DFT results

ZnCrVO4 (Imma) by a test of r²SCAN's magnetic order (no splitting calculated) => mean altermagnetic splitting in HSE06 0.000 eV
double perovskite Cs2NaFeCl6 by a test of r²SCAN+U+rVV10's magnetic order (no splitting calculated) => mean altermagnetic splitting in HSE06 0.000 eV